Calculated properties

We ran harmonic transition-state theory on rev-vdW-DF2 on CHCCCH(a) → CHCCC(a) + H(a) on RuAl(110)-Al/Ru (remark: this method missed its lab check on barriers) and found that its decadic logarithm of the forward rate coefficient in s⁻¹ at 200 °C is 5.4, its decadic logarithm of the forward rate coefficient in s⁻¹ at 300 °C is 6.9, its decadic logarithm of the forward rate coefficient in s⁻¹ at 400 °C is 7.9, its log10 kb (s⁻¹ per site, unit coverages) at 300 °C is 6.9 and its log10 of the reactive sticking probability at 300 °C is 0.0.

When the reaction CpH* → (Cp)* + H* on Al-terminated NiAl(100) is calculated with harmonic transition-state theory on optB88-vdW//rev-vdW-DF2 (remark: the same calculation in rev-vdW-DF2 missed its lab check on barriers), the decadic logarithm of the forward rate coefficient in s⁻¹ at 200 °C is 2.6, the decadic logarithm of the forward rate coefficient in s⁻¹ at 300 °C is 4.6, the decadic logarithm of the forward rate coefficient in s⁻¹ at 400 °C is 6.1, the log10 kb (s⁻¹ per site, unit coverages) at 300 °C is 1.8 and the log10 of the reactive sticking probability at 300 °C is 0.0.

When the reaction Mo(CH2CHCH2)Cp(CO)2* → Mo(CH2CHCH)Cp(CO)2* + H* on Mo(110) precovered with 9.1 NH per nm² (1.75 nm² cell) is calculated with harmonic transition-state theory on optB88-vdW//rev-vdW-DF2 (remark: the same calculation in rev-vdW-DF2 missed its lab check on clean surfaces' barriers; the layer has a lower arrangement that the search missed; the layer rearranges into a higher form than its reference, and a lower one may exist; may be too fast, as any rise to the separated fragments isn't counted), the decadic logarithm of the forward rate coefficient in s⁻¹ at 200 °C is 2.2, the decadic logarithm of the forward rate coefficient in s⁻¹ at 300 °C is 4.1, the decadic logarithm of the forward rate coefficient in s⁻¹ at 400 °C is 5.4 and the log₁₀ of the reaction probability per gas-surface collision at 300 °C, without blocking by the layer is 0.0.

We ran harmonic transition-state theory on r²SCAN+rVV10//rev-vdW-DF2 on the reaction WH2Cp2* + H* → WHCp2* + H2* on W(110) (remark: the same calculation in rev-vdW-DF2 missed its lab check on barriers; an adsorbate's ring lies on the surface, and has nearly left its metal; the barrier may be far too high, as the path may not begin at the reactant's lowest pose) and found that its log10 of the forward reaction rate per site in s⁻¹ at unit coverages and 200 °C is -7.0, its log10 of the forward reaction rate per site in s⁻¹ at unit coverages and 300 °C is -3.3, its log10 of the forward reaction rate per site in s⁻¹ at unit coverages and 400 °C is -0.7 and its log10 kb (s⁻¹ per site, unit coverages) at 300 °C is 3.4.

When the reaction Ru(acac)2(CO)2* + O* → Ru(acac)(CO)2* + CH3C(O)2CHC(CH3)O* on Ru(0001) precovered with 5.0 O per nm² (1.59 nm² cell, acac: acetylacetonate) is calculated with harmonic transition-state theory on rev-vdW-DF2 (remark: this method missed its lab check on clean surfaces' barriers; a lower path, on which other bonds change too, may exist; only an estimate, as no saddle converged; may be too fast, as any rise to the separated fragments isn't counted), the log10 of the forward reaction rate per site in s⁻¹ at unit coverages and 200 °C is 0.0, the log10 of the forward reaction rate per site in s⁻¹ at unit coverages and 300 °C is 2.4 and the log10 of the forward reaction rate per site in s⁻¹ at unit coverages and 400 °C is 4.1.

When the reaction Al(CH3)(Cp)* → Al(Cp)* + CH3* on Al/Cu-terminated η2-CuAl(001) (axes b < c < a) is calculated with harmonic transition-state theory on RPBE//rev-vdW-DF2, the decadic logarithm of the forward rate coefficient in s⁻¹ at 200 °C is 12.4, the decadic logarithm of the forward rate coefficient in s⁻¹ at 300 °C is 12.7, the decadic logarithm of the forward rate coefficient in s⁻¹ at 400 °C is 13.0 and the log10 kb (s⁻¹ per site, unit coverages) at 300 °C is 6.4.

We ran harmonic transition-state theory on r²SCAN+rVV10//rev-vdW-DF2 on the reaction CH3C(O)CC(CH3)O* → CH3CCC(CH3)O* + O* on Co/Si-terminated CoSi2(110) (remark: the same calculation in rev-vdW-DF2 missed its lab check on barriers; the surface itself rearranges) and found that its decadic logarithm of the forward rate coefficient in s⁻¹ at 200 °C is 7.8, its decadic logarithm of the forward rate coefficient in s⁻¹ at 300 °C is 8.8 and its decadic logarithm of the forward rate coefficient in s⁻¹ at 400 °C is 9.5.

We ran harmonic transition-state theory on r²SCAN+rVV10//rev-vdW-DF2 on the reaction Rh(CH2CHCHCH2)(Cp)* + O* → Rh(CH2CHCHCH2)* + cyclo[CH(O)CHCHCHCH]* on Rh(111) (remark: the same calculation in rev-vdW-DF2 missed its lab check on barriers; an adsorbate's ring lies on the surface, and has nearly left its metal; a lower path, on which other bonds change too, may exist; only an estimate, as no saddle converged; the slab's lower magnetic state isn't used) and found that its log10 of the forward reaction rate per site in s⁻¹ at unit coverages and 200 °C is -4.6, its log10 of the forward reaction rate per site in s⁻¹ at unit coverages and 300 °C is -1.6 and its log10 of the forward reaction rate per site in s⁻¹ at unit coverages and 400 °C is 0.5.